Calculated properties

r²SCAN+U+rVV10 predicts that the (13-2) surface of NaNi2CoO6 (Cm) (no spin) (remark: may be polar) has a surface energy of 1.4 J/m2. r2SCAN gives a HfTaSi(110) slab (No. 62) a surface energy of 2.6 J/m2. r²SCAN+rVV10 predicts that a CsRbSc₂O₄(010) slab (No. 7) has a surface energy of 0.8 J/m2. r2SCAN gives a Hf₃Ge(112) slab (No. 82) a surface energy of 2.0 J/m2. r²SCAN+rVV10 predicts that a TlGaTe₂(301) slab (No. 140) has a surface energy of 0.4 J/m2. r2SCAN gives the (01-12) surface of Ni5Pt3 (R-3m) a surface energy of 2.2 J/m2. r2SCAN predicts that a Ti₄AgGa₇Al₄(111) slab (No. 123) has a surface energy of 1.3 J/m2. r2SCAN gives an Ag₁₁Be₂Al₁₁Te₂₄(20-1) slab (No. 5) a surface energy of 0.3 J/m2. r2SCAN gives the (10-1) surface of Cs15NaPd8I16Cl32 (Cm) a surface energy of 0.1 J/m2. r²SCAN+rVV10 predicts that an ArHgXe₃₄(11-20) slab (No. 187) has a surface energy of 0.1 J/m2. r2SCAN gives a BaMg₄Si₂(211) slab (No. 136) a surface energy of 0.7 J/m2. r²SCAN+rVV10 gives an Al₃IrTe₆(10-10) slab (No. 163) a surface energy of 0.4 J/m2. r²SCAN+U predicts that a Cu₂Ta₄O₁₁(100) slab (No. 15) (remark: perhaps lowered by a distortion) has a surface energy of 1.2 J/m2. r2SCAN predicts that a BaNbF₇(110) slab (No. 205) has a surface energy of 0.4 J/m2. r²SCAN+rVV10 gives a PdRuSbTe₃(100) slab (No. 4) a surface energy of 0.8 J/m2. r2SCAN predicts that a BaYHO₂(001) slab (No. 123) (remark: may be polar) has a surface energy of 1.1 J/m2. r2SCAN gives the (001) surface of PdAg3 (I4/mmm) a surface energy of 1.2 J/m2. r2SCAN predicts that a Sc₃O₄(120) slab (No. 63) has a surface energy of 1.3 J/m2. r2SCAN gives the (112) surface of Ca2AlTaO6 (P21/c) a surface energy of 1.6 J/m2. r2SCAN predicts that a Li₂Mo₃Se₄(100) slab (No. 2) has a surface energy of 0.4 J/m2. r2SCAN gives a Sc₄TiTaC₅(10-1) slab (No. 8) a surface energy of 1.6 J/m2. r2SCAN gives the (111) surface of La5Al3Ge3O18 (P-1) a surface energy of 1.4 J/m2. r²SCAN+rVV10 gives the (20-21) surface of CaIn2As2 (P63/mmc) (remark: may be polar) a surface energy of 0.9 J/m2. r2SCAN predicts that a Ca₇PtTa₁₆O₄₈(101) slab (No. 139) has a surface energy of 1.5 J/m2.